First-principles data

Formula & Case & Theory & Remark & Thermochemical reaction threshold ΔE(0 K) [eV] \\
\hline
gas-phase dissociative electron attachment e⁻ + Ru(MeCp)(NH2) → Ru(MeCp)⁻ + NH2 & - & B2GP-PLYP-D3(BJ)//ωB97X-D3(BJ) & not checked against measurements; a ground state's spin is unsure & 3.57 \\
reaction NiO(OH)(g) + e⁻ → Ni(OH)⁻(g) + O(g) & - & ωB97M-V//ωB97X-D3(BJ) & not checked against measurements; a ground state's spin is unsure & 2.71 \\
dissociative (e,2e) reaction of gas-phase TaCl$_{4}$(OSiH$_{3}$) leading to neutral TaCl$_{4}$ and structurally rearranged SiH$_{3}$O⁺ & - & ωB97M-V//ωB97X-D3(BJ) & not checked against measurements & 10.76 \\
gas-phase dissociative ionization e⁻ + InMe(O2CH) → In(O2CH)⁺ + CH3 + 2 e⁻ & - & B2GP-PLYP-D3(BJ)//ωB97X-D3(BJ) & not checked against measurements & 9.76 \\
dissociation of an isolated Nb(O)H molecule into NbO and H⁻ upon capture of a free electron & - & ωB97M-V//ωB97X-D3(BJ) & not checked against measurements & 2.02 \\
gas-phase dissociative electron attachment e⁻ + HfCl4(NMe3) → HfCl4⁻ + NMe3 & - & B2GP-PLYP-D3(BJ)//ωB97X-D3(BJ) & not checked against measurements & 0.12 \\
the gas-phase dissociative ionization e⁻ + Ga(NMe2)3 → Ga(NMe2)2 + NMe2⁺ + 2 e⁻ & - & r2SCAN-D4//ωB97X-D3(BJ) & not checked against measurements; a ground state's spin is unsure; the ion is taken intact, though it has a lower isomer & 11.45 \\
gas-phase dissociative electron attachment e⁻ + InMe2(SiCl3) → InMe(SiCl3)⁻ + CH3 & - & ωB97M-V//ωB97X-D3(BJ) & not checked against measurements & 0.23 \\
gas-phase EI fragmentation pathway GeCl$_{2}$(C$_{2}$H$_{4}$) + e⁻ → [GeCl$_{2}$]⁺ + C$_{2}$H$_{4}$ + 2e⁻ & - & PBE0-D3(BJ)//ωB97X-D3(BJ) & not checked against measurements & 10.35 \\
gas-phase electron-impact dissociative ionization TeH(SiH$_{3}$) + e⁻ → SiH$_{3}$⁺ + TeH + 2e⁻ & - & CCSD(T)//ωB97X-D3(BJ) & not checked against measurements & 10.68 \\
reaction RuO$_{2}$F(g) + e⁻ → RuOF⁻(g) + O(g) & - & PBE0-D3(BJ)//ωB97X-D3(BJ) & not checked against measurements; a ground state's spin is unsure & 2.47 \\
the gas-phase dissociative electron attachment e⁻ + Zr(O)H2 → ZrH2 + O⁻ & - & r2SCAN-D4//ωB97X-D3(BJ) & not checked against measurements & 6.36 \\
gas-phase dissociative ionization e⁻ + EtPO3H2 → PO(OH)2⁺ + C2H5 + 2 e⁻ & parent molecule: ethylphosphonic acid & ωB97M-V//ωB97X-D3(BJ) & not checked against measurements & 11.91 \\
gas-phase dissociative electron attachment e⁻ + Sc(vinyl)Cl2 → ScCl2⁻ + C2H3 & - & ωB97M-V//ωB97X-D3(BJ) & not checked against measurements & 1.94 \\
gas-phase dissociative ionization e⁻ + InCpCl2 → InCpCl + Cl⁺ + 2 e⁻ & - & PBE0-D3(BJ)//ωB97X-D3(BJ) & not checked against measurements & 16.57 \\
electron-impact ion-pair formation from gas-phase SiHF$_{2}$Br giving SiF$_{2}$Br⁺ and H⁻ & - & CCSD(T)//ωB97X-D3(BJ) & not checked against measurements & 11.73 \\
the gas-phase ion-pair formation e⁻ + W(CO)5(PH3) → W(CO)4(PH3)⁻ + CO⁺ + e⁻ & - & B2GP-PLYP-D3(BJ)//ωB97X-D3(BJ) & not checked against measurements & 14.37 \\
dissociation of an isolated SiF$_{3}$I molecule into SiF$_{2}$I and F⁻ upon capture of a free electron & - & PBE0-D3(BJ)//ωB97X-D3(BJ) & not checked against measurements & 3.24 \\
gas-phase dissociative electron attachment e⁻ + Ru(chd)(CO)2 → Ru(CO)2⁻ + chd & chd: 1,3-cyclohexadiene & r2SCAN-D4//ωB97X-D3(BJ) & not checked against measurements & 1.32 \\
gas-phase dissociative ionization e⁻ + AsH2(vinyl) → AsH2⁺ + C2H3 + 2 e⁻ & - & PBE0-D3(BJ)//ωB97X-D3(BJ) & not checked against measurements & 12.48 \\
electron-impact ion-pair formation from gas-phase SO$_{2}$Cl giving SO$_{2}$⁺ and Cl⁻ & - & ωB97M-V//ωB97X-D3(BJ) & not checked against measurements & 9.21 \\
gas-phase ion-pair formation e⁻ + InMe2(NHMe) → InMe2⁻ + NHMe⁺ (rearranged) + e⁻ & - & r2SCAN-D4//ωB97X-D3(BJ) & not checked against measurements & 7.71 \\
EI fragmentation pathway CuS + e⁻ → Cu⁺ + S + 2e⁻ (gas phase) & - & r2SCAN-D4//ωB97X-D3(BJ) & not checked against measurements & 11.45 \\
gas-phase dissociative electron attachment e⁻ + Ga(allyl)2 → Ga(allyl) + allyl⁻ & - & CCSD(T)//ωB97X-D3(BJ) & not checked against measurements & 0.17 \\
gas-phase dissociative ionization e⁻ + BCl2(OtBu) → BCl(OtBu) + Cl⁺ + 2 e⁻ & - & ωB97M-V//ωB97X-D3(BJ) & not checked against measurements & 18.14 \\
the gas-phase dissociative ionization e⁻ + SiH3Br → SiH2Br + H⁺ + 2 e⁻ & - & r2SCAN-D4//ωB97X-D3(BJ) & not checked against measurements & 17.26 \\
gas-phase ion-pair formation e⁻ + Hf(OMe)4(OH2) → Hf(OMe)4⁻ + H2O⁺ + e⁻ & - & B2GP-PLYP-D3(BJ)//ωB97X-D3(BJ) & not checked against measurements & 13.72 \\
gas-phase electron-impact dissociative ionization RuO$_{3}$F + e⁻ → F⁺ + RuO$_{3}$ + 2e⁻ & - & ωB97M-V//ωB97X-D3(BJ) & not checked against measurements & 20.28 \\
fragmentation of an isolated Si(GeH$_{3}$)F$_{3}$ molecule into SiF$_{3}$⁻ and GeH$_{3}$ upon electron attachment & - & B2GP-PLYP-D3(BJ)//ωB97X-D3(BJ) & not checked against measurements & 1.09 \\
gas-phase electron-impact dissociative ionization HfHCl$_{2}$ + e⁻ → Cl⁺ + HfHCl + 2e⁻ & - & B2GP-PLYP-D3(BJ)//ωB97X-D3(BJ) & not checked against measurements & 18.33 \\
dissociative electron capture by gaseous MoH(CO)₂ to give Mo(CO)₂⁻ and atomic hydrogen & - & PBE0-D3(BJ)//ωB97X-D3(BJ) & not checked against measurements & 1.43 \\
the gas-phase ion-pair formation e⁻ + SbMe → Sb⁺ + CH3⁻ + e⁻ & - & PBE0-D3(BJ)//ωB97X-D3(BJ) & not checked against measurements; an atom's spin-orbit lowering may be too small & 10.92 \\